Simulation summary

ordered Sn0.5Si1.5O3 in R3
functional: rev-vdW-DF2
mean electron effective mass: 1.39 m_e